compound; space group; case; method; remark; result
HF attack on the germanium model cluster Ge(OH)₃-GeH₃ with Ge–Ge bond rupture in aqueous solution; -; 1 M etchant, 3 more waters treated explicitly, associative channel; PBE0-D3(BJ)/SMD//B3LYP-D4; "this method missed its lab check; the change with temperature is unreliable; ωB97M-V's barriers for Ge and SiGe are far above those from measured etch rates"; log10 of the Eyring rate per bond in s⁻¹ (80 °C, 1 mol/L of etchant) -11.1
polar orthorhombic (Pca21) ZrO₂ with N on 6.25% of the anion sites and compensating vacancies on 3.12% of the O sites; -; at zero stress, Zr₃₂O₅₈N₄ supercell without domain walls, tensor axes: 1 long axis, 3 along P (P = 0 in fluorite); DFT-LDA; "not checked against measurements; the polar phase is strongly distorted; a more distorted form of the stress-free polar phase is lower"; "piezoelectric constant d33 -0.9 pm/V; piezoelectric constant d31 2.4 pm/V; piezoelectric constant d32 -2.1 pm/V; piezoelectric constant d15 3.5 pm/V; piezoelectric constant d24 16.3 pm/V; piezoelectric constant d33,f of a clamped film (along c) -0.97 pm/V"
a-InZnO (In:Zn = 1:3); -; "Zn atom (bonded to 4 O; 3.68 Å from the defect) at interstitial H (charge -1; as H on metal; nearest metals Zn at 1.8 Å, Zn at 1.9 Å, In at 2.1 Å, Zn at 2.9 Å and Zn at 3.0 Å)"; r2SCAN meta-GGA; "not checked against measurements; a learned potential made the glass; usually not the lowest form at this charge; without the cell's charged background, about 0.2 eV higher per unit of positive charge; with the core hole its sign may differ"; "initial-state Zn 1s binding-energy shift (relative to its element's mean in the defect-free film) 0.21 eV; initial-state Zn 1s binding-energy shift (relative to the same atom without the defect) -0.04 eV"
orthorhombic tantalum(V) nitride; Cmcm, orthorhombic; Y_Ta center, 4c site, 6 N neighbors at an average distance of 2.08 Å, Δμ_Y = -3.49 eV and Δμ_Ta = -1.68 eV relative to the pure elements; r2SCAN with HSE06 band edges; "a lower state may be missing; not checked against measurements"; formation energy with Fermi level at valence band top (charge -2) 5.14 eV
Nb₂AlC MAX phase; P6₃/mmc, hexagonal; -; r2SCAN with spin–orbit coupling + Boltzmann transport; the same calculation in r2SCAN missed its lab check; "electron mean free path at 295 K, as ρλ over the phonon-limited resistivity (along a) 8.22 nm; electron mean free path at 295 K, as ρλ over the phonon-limited resistivity (along c) 6.92 nm; current-weighted electron mean free path at 295 K (along a) 9.27 nm; current-weighted electron mean free path at 295 K (along c) 7.59 nm"
W(110) with 0.9 Cl/nm² on the terrace; -; etch step *WO + *Cl → WOCl(g) (the W is an adatom, and takes Cl from the terrace), 1.13 nm² supercell; r2SCAN+rVV10; "not checked against measurements; the open-shell product is less sure"; "reaction energy (to the separated products) 6.16 eV; desorption energy of the gaseous product 5.31 eV; desorption energy of the gaseous product (from its lowest adsorbed form found) 6.73 eV"
charge-compensated V-doped polar orthorhombic ZrO₂ (Pca2_1) with V on 12.5% and vacancies on 3.12% of the cation sites; -; zero stress, single Zr₂₇V₄O₆₄ SQS, single domain, axis 1 ∥ long axis, axis 3 ∥ P (fluorite reference); r2SCAN meta-GGA; not checked against measurements; "elastic constant C11 231 GPa; elastic constant C22 314 GPa; elastic constant C33 321 GPa; elastic constant C23 116 GPa; elastic constant C13 69 GPa; elastic constant C12 100 GPa"
monoclinic IGZO; P2/m, monoclinic; Oᵢ center, Ga and Zn ordered in rows, charge +1, spin 1/2, about Cs symmetry, nucleus: In with 6 O at 2.16 to 2.24 Å, 4.64 Å from the atom with the most spin; HSE06 hybrid DFT; the state is in doubt; "quadrupole coupling eQVzz/h of ¹¹⁵In 189 MHz; field-gradient asymmetry η 0.54; net spin on the atom (in its Voronoi cell) -0.001 electrons"